formula; space group; system; functional; remark; result
reaction AlHF(g) + e⁻ → AlH⁺(g) + F⁻(g) + e⁻; -; -; ωB97M-V//ωB97X-D3(BJ); not checked against measurements; thermochemical threshold Eth(0 K) 9.98 eV
aqueous-phase reaction of Al(OH)2(OAlF(OH)(H2O))(H2O) with HF to give AlF2(OH)(H2O) and Al(OH)3(H2O); -; undissociated molecules at 1 mol/L in pure water, no explicit solvent; r²SCAN-D4/SMD//B3LYP-D4; "checked against only a few measurements; the continuum hydrates HF too weakly"; reaction free energy at 25 °C -14.7 kJ mol⁻¹
SiO2 (amorphous, Si:OH = 6:1, model formula Si36O75H6); -; reaction Si-O + H2 → Si-H + H-O of one molecule with one Si-O bond, at one 1.62 Å bond picked as typical, with the attacked Si bonded to 4 O, and the leaving O to 2 Si at an angle of 131° to the bond; PBE0-D3(BJ) on r²SCAN+rVV10 geometries; "the same calculation in r2SCAN+rVV10 missed its lab check on reaction energies; the glass is a bond-switching model"; ΔE_rxn (vs. free molecule + empty glass, negative = favourable) 1.29 eV
Si-doped GaN (P63mc, 2.78% of Ga sites substituted, 1.2×10²¹ cm⁻³); -; periodic array of neutral dopants, at the undoped r2SCAN lattice, no spin-orbit coupling; DFT-r2SCAN; not checked against measurements; calculated EC − EV of the undoped host 2.327 eV
amorphous Ga-Zn oxide (Ga:Zn = 1:5); -; "O atom (bonded to 4 Zn; 3.44 Å from the defect) at interstitial H (charge +1; as a hydroxyl; nearest metals Zn at 2.6 Å, Zn at 2.7 Å, Zn at 2.8 Å, Zn at 3.0 Å and Zn at 3.0 Å)"; LAK on r²SCAN geometries; "such values missed their lab check; a learned potential made the glass; includes a lasting rearrangement of the glass"; ¹⁷O quadrupole coupling constant (C_Q) -1.75 MHz
cluster of 6 ruthenium atoms on the (101) face of α-cristobalite SiO2 bearing 4.9 silicon-bound CH3 groups per square nanometer; -; lowest form found, unreacted with the surface; HSE06+D3(BJ)//r²SCAN+rVV10; "the same calculation in r2SCAN+rVV10 missed its lab check; the program warned about an electronic state"; cohesive energy per atom of the adsorbed cluster, including its bonding to the surface, vs. free atoms (positive = bound) 2.85 eV
Ta-doped In2O3 (Ia-3, 9.5×10²⁰ cm⁻³, 3.12% of In sites substituted); -; periodic array of neutral dopants, site beside 6 O, at the undoped r2SCAN lattice, site symmetry 2, no spin-orbit coupling; TASK on r²SCAN geometries; "the same calculation in HSE06 missed its lab check; another form is close in energy, and other methods may prefer it"; "calculated Δ(EC − EV) of the pristine host with the same density n of jellium-compensated electrons -0.107 eV; blue shift of the absorption edge of the undoped host at the same electron concentration in jellium 1.535 eV; optical effective mass of the undoped host with the same number of electrons added in a jellium background 0.458 m_0; intraband plasma frequency of the pure host at equal electron doping with a homogeneous neutralizing background 2.40 eV"
amorphous In2O3; -; "O atom (neighbours In at 2.07 Å (which has 4 O), In at 2.11 Å (5 O), In at 2.16 Å (6 O); 2.58 Å from the defect) at an O vacancy (charge 0; the missing O was bonded to 3 In; nearest metals In at 1.7 Å, In at 2.1 Å, In at 2.3 Å, In at 3.3 Å and In at 4.0 Å), 1 eV broadening, energy scale calibrated to ZnO's measured peak"; r²SCAN with half a core hole; "not checked against measurements; a learned potential made the glass; the structure isn't a minimum in HSE06; it may ionize in a larger cell"; "O K-edge absorption cross section at the 1st of 3 peaks 0.98 Mb; maximum cross-section σ_max of O K-edge absorption peak 2 of 3 0.91 Mb; absolute height of the 3rd of 3 oxygen K-edge absorption peaks 0.80 Mb"
AuSbTl; Pna2_1; r2SCAN structure, axes c < a < b; DFT-r2SCAN; without dispersion, so weakly bound layers or chains may lie too far apart; "specific Sharvin conductance, (001) plane 0.0937 ×10¹⁵ S/m²; specific Sharvin conductance, (100) plane 0.0831 ×10¹⁵ S/m²; specific Sharvin conductance, (010) plane 0.140 ×10¹⁵ S/m²; specific Sharvin conductance, (110) plane 0.0993 ×10¹⁵ S/m²; specific Sharvin conductance, (101) plane 0.0959 ×10¹⁵ S/m²; specific Sharvin conductance, (011) plane 0.109 ×10¹⁵ S/m²"
amorphous InGaZnO4 with an amorphous Al2O3 overlayer; -; "Ga atom (bonded to 3 O at 1.76 to 1.91 Å and 1 N at 2.05 Å; bonded to the added N; 4.1 Å into the amorphous InGaZnO4 from the interface) at an O vacancy with added N (charge +3; spin moment 2 μB; 2.7 Å into the amorphous InGaZnO4 from the interface) in a stack"; HSE06 ΔSCF; "atoms' shifts narrowly missed their lab check; one small model of the interface; the mean of any spin-split line; includes a wider rearrangement of the stack; atoms move off their sites"; EB − ⟨EB⟩ for Ga 2p (average taken inside the amorphous InGaZnO4 without the defect) 0.85 eV
a-In-Ga-Zn-O (In:Ga:Zn = 5:1:6) containing an H_i defect; -; Fermi level at the conduction band minimum, against ½H2; HISS; "a learned potential made the glass; not checked against measurements; some of its traps are shallow in r2SCAN, and may ionise in a larger cell"; σ(E_f) over sites, q = -1 0.46 eV
unsupported 6-cation-layer (010) slab cleaved from ferroelectric o-HfO2 (Pca21); -; polar axis c, at -1.5% biaxial strain, bare; one-shot HSE06 on r²SCAN+rVV10 orbitals and geometries; not checked against measurements; "surface energy (mean of both faces, relative to the equally strained crystal) 1.97 J/m^2; energy above the unstrained bulk P21/c phase 619.2 meV per cation; energy of the corresponding bulk at the same strain with respect to unstrained monoclinic (P21/c) bulk 95.5 meV per cation"
aqueous cleavage of the Si-H bond of Si(OSiH3)3-H (a cluster model of silicon's native oxide) by water (helped by F⁻); -; 3 further explicit waters, etchant at 1 mol/L, associative path; PBE0-D3(BJ)/SMD//B3LYP-D4; this method missed its lab check; "ΔG(separated reactants → reactant complex) at 25 °C 41.1 kJ mol⁻¹; ΔG‡(TS1) vs. separated reactants (Si–O formation + H transfer, 25 °C) 68.4 kJ mol⁻¹; free energy of the adduct intermediate relative to the isolated reactants at 25 °C 61.4 kJ mol⁻¹; free energy of the Si–H cleavage/H-transfer transition state TS2 at 25 °C relative to the reactants at infinite separation 88.7 kJ mol⁻¹; Gibbs free energy of the product complex relative to the separated reactants at 25 °C -57.9 kJ mol⁻¹"
AlSb; F-43m; 30° Shockley partial dislocation, Burgers vector 1/6⟨112⟩, line along ⟨110⟩, glide plane (111), core structure: glide set, with its core atoms paired along the line, dipole array with cores 21 Å apart; HSE06 on r²SCAN geometries; not checked against measurements; total energy per unit length of dislocation line, E_core + Eel + ESF, Al/Sb core average 0.319 eV/Å
an isolated pair of neutral Cd and Te atoms; -; lowest electronic state found; scalar-relativistic r²SCAN; -; "energy of the HOMO with the atoms 0.35 Å apart -5.52 eV; energy of the HOMO with the atoms 0.4 Å apart -5.58 eV; energy of the HOMO with the atoms 0.45 Å apart -5.66 eV; energy of the HOMO with the atoms 0.5 Å apart -5.38 eV; energy of the HOMO with the atoms 0.6 Å apart -4.00 eV; energy of the HOMO with the atoms 0.7 Å apart -3.01 eV"
Ni interstitial in hydrogenated amorphous silicon nitride (a-SiN:H, 20 at.% H); -; charge 0, mean over cells' lowest sites; DD-PBE0 on r²SCAN geometries; "not checked against measurements; the glass is a bond-switching model; the glass settled further in some cells"; insertion energy relative to an isolated Ni atom -2.14 eV
aqueous conversion of [Ca(H2PO4)(H2O)7]⁺ (dodecahedral, singlet, ligand bound by 1 phosphoryl O, protonated at phosphoryl O ×2) to [Ca(H2PO4)(H2O)6]⁺ (capped trigonal prismatic, singlet, ligand bound by 1 phosphoryl O, protonated at phosphoryl O ×2); -; "balanced by liquid water; ligand, in any protonation state: phosphate"; LC-ωPBE-D3(BJ)/SMD//B3LYP-D4 with no outer waters; not checked against measurements; standard free energy change ΔG° at 25 °C -10.6 kJ mol⁻¹
cyclo[C(CHCH3)CHCHCHCH]* → cyclo[C(CHCH2)CHCHCHCH]* + H* on Ru/Si-terminated CsCl-type RuSi(110); -; -; optB88-vdW//rev-vdW-DF2; the same calculation in rev-vdW-DF2 missed its lab check; "ETS − EIS, with the adsorbed reactant as initial state 0.91 eV; TS energy vs. gas-phase reactant -0.69 eV"
Sb substituting on the Si site at the (211) twin interface in C11b-type MoSi2; -; substituting for Si 3.4 Å from the boundary plane, one solute atom per 0.85 nm²; DFT-r2SCAN; not checked against measurements; E_seg vs. substitutional solute in bulk MoSi2 (E_seg < 0: segregation favored) 0.11 eV
clean (110) surface of molybdenum; -; "surface Mo atom (bonded to 10 Mo, and to O of the adsorbate; 0.4 Å above the adsorbate-free surface's top heavy atom) beside intact adsorbed MoO2Cl2, coverage 0.89 per nm²"; PBEsol ΔSCF on r²SCAN+rVV10 geometries; "its lab check passed, but had no case like this; partly dissociated, with a bond stretched by over 18%; at best metastable, as a reacted form is lower"; "Mo 3d5/2 binding energy (referenced to the Fermi level, calibrated to one measured line) 228.24 eV; ΔBE(Mo 3d5/2) vs. the substrate peak 0.34 eV"
adsorbed Ir monomer on compressively strained Rh(111) (1.5%, biaxial); -; -; DFT-PBEsol; functionals disagree on its spin; "dTS(ad–Rh), shortest, lowest-barrier hop 2.37 Å; adatom z coordinate at the saddle point of the easiest hop, with the clean surface's topmost atom at z = 0 1.90 Å; Bader partial charge at the lowest-barrier hop's transition state -0.12 e; absolute Hirshfeld spin moment of the adatom at the saddle point of the easiest hop 0.00 μB"
reaction Cu(acac)2* → Cu(acac)* + acac* on Al-terminated θ-CuAl2(001) precovered with 10.9 O per nm²; -; 1.83 nm² cell, acac: acetylacetonate; harmonic transition-state theory on optB88-vdW//rev-vdW-DF2; "the same calculation in rev-vdW-DF2 missed its lab check on clean surfaces' barriers; the surface itself rearranges; a bond is so stretched that an adsorbate may be little more than its pieces; the layer rearranges into a higher form than its reference, and a lower one may exist; an adsorbed state may be short-lived; the layer has a lower arrangement that the search missed; counts from the reactant's rearranged layer; the top may be too high, as its layer is in a higher form than the reactant's; only an estimate, as no saddle converged; further bonds break past the saddle"; log10(k_rev/s⁻¹) at 300 °C, per site at unit coverages -7.6
amorphous mixed oxide of indium, gallium and zinc in the atomic proportions 1:1:2; -; "O atom (neighbours Zn at 1.90 Å (which has 3 O), Zn at 2.01 Å (4 O), Zn at 2.05 Å (4 O), In at 2.26 Å (5 O); 2.4 Å from the defect) at an O vacancy (charge +1; the missing O was bonded to 1 In, 1 Ga and 2 Zn; nearest metals Zn at 1.8 Å, Zn at 2.1 Å, In at 2.1 Å, Ga at 2.4 Å and Zn at 3.5 Å)"; HSE06 on r²SCAN geometries; "a learned potential made the glass; it may ionize in a larger cell; this form is never the stable one in HSE06"; "s-projected atomic spin population (PAW sphere) 0.009 electrons; α minus β p-electron population in the atom's PAW sphere 0.067 electrons"
Li⁻ production from gas-phase LiF by electron attachment with F atom loss; -; -; ωB97M-V//ωB97X-D3(BJ); not checked against measurements; thermochemical threshold Eth(0 K) 5.41 eV
amorphous In-Ga-Zn oxide (In:Ga:Zn = 3:1:2); -; "In atom (bonded to 6 O; 3.02 Å from the defect) at interstitial H (charge -1; as a hydroxyl; nearest metals Zn at 2.3 Å, Ga at 2.4 Å, Zn at 2.7 Å, In at 2.8 Å and Ga at 2.8 Å)"; DFT-r2SCAN; "not checked against measurements; a learned potential made the glass; it may ionize in a larger cell; metals trap two of the electrons, and in HSE06 such forms are almost never as stable as charge +1; includes a lasting rearrangement of the glass; without the cell's charged background, about 0.2 eV higher per unit of positive charge; with the core hole its sign may differ"; "initial-state In 1s core-level binding energy shift relative to the In average in the defect-free film 0.10 eV; In 1s binding energy shift without final-state effects, relative to the same atom in the absence of the defect 0.05 eV"
trivalent carbon defect bonded to three silicon atoms near the interface of SiO2 on the polar faces of 4H-SiC; -; 0.8 Å into the 4H-SiC from interface 2, the C face, (000-1), of 4H-SiC against SiO2, total charge -1, reaction: C-H + H in a bond of the channel → bare C + H2; DFT-HSE06; "one path at one site in one model; this method missed its lab check"; "activation barrier in the forward direction 1.15 eV; reverse barrier 0.90 eV; reaction energy, ΔE 0.24 eV"
gaseous Co(CO)(NO)(SMe2); -; name: carbonyl(dimethyl sulfide)(nitrosyl)cobalt; PBE0-D3(BJ)//ωB97X-D3(BJ); not checked against measurements; "vertical ionization energy 6.83 eV; adiabatic ionization energy 6.61 eV; adiabatic electron affinity 0.63 eV"
reaction dmpd* + O* → CH3C(CH)CHC(CH2)CH3* + OH* on Ru(0001); -; dmpd: 2,4-dimethylpentadienyl; rev-vdW-DF2; not checked against measurements; reaction energy for separately adsorbed reactants and products 0.29 eV
Al in place of one Ni atom in the top plane of the ferromagnetic Ni(111) surface; -; -; BEEF-vdW on rescaled rev-vdW-DF2 geometries; the same calculation in rev-vdW-DF2 missed its lab check on pure metals; "incorporation energy of Al in place of Ni with respect to crystalline Al and ferromagnetic crystalline Ni -1.60 eV; E_segr from a like site at 4.0 Å depth to this site (negative if exothermic) -0.09 eV"
RhBr2 + O⁻ channel of DEA to gaseous RhOBr2; -; -; ωB97M-V//ωB97X-D3(BJ); "not checked against measurements; unsure, as CCSD(T) disagrees"; thermochemical threshold Eth(0 K) 1.75 eV
amorphous In-Ga-Zn oxide (In:Ga:Zn = 4:1:1); -; "O atom (bonded to 4 In; to 3 In and 1 Zn without the defect; 2.50 Å from the defect) at interstitial H (charge -1; as H on metal; nearest metals Zn at 1.7 Å, In at 2.3 Å, In at 2.4 Å, In at 2.5 Å and In at 3.0 Å)"; DFT-r2SCAN; "not checked against measurements; a learned potential made the glass; usually not the lowest form at this charge; includes a lasting rearrangement of the glass; without the cell's charged background, about 0.2 eV higher per unit of positive charge; with the core hole its sign may differ"; "initial-state O 1s core-level binding energy shift relative to the O average in the defect-free film 0.51 eV; O 1s binding energy shift without final-state effects, relative to the same atom in the absence of the defect 0.57 eV"
coherently strained Nb on Pd(110); -; 1 monolayer; r²SCAN+rVV10; the slab's magnetism may be an artefact; "electronic work function (EWF) 3.91 eV; minimum interatomic distance between the first monolayer and substrate Pd 2.60 Å; mean Bader charge per first-layer atom 0.88 e; top-layer spin magnetic moment per atom (Hirshfeld, absolute value) 0.71 μB; d-band center of the topmost atomic layer (EF = 0) 0.19 eV"